Computed values

*CH$_3$N(CH$_3$)CHC(CH$_2$)O + *O → *CH$_3$N(CH$_2$)CHC(CH$_2$)O + *OH on Cu(111) by RPBE//rev-vdW-DF2 (remark: not checked against measurements) => ΔE of reaction with adsorbates at infinite separation 0.11 eV
the reactant complex of the gas-phase reaction HfCp2Cl2 + HOSiH2OSiH2OH → Hf(OSiH2OSiH2OH)Cp2Cl + HCl, singlet; second reactant: a molecular model of a pair of neighbouring silanols; surface modeled: silica by PBE0-D3(BJ)//ωB97X-D3(BJ) (remark: not checked against measurements) => relative enthalpy ΔH at 298 K (isolated reactants taken as zero) -49.2 kJ/mol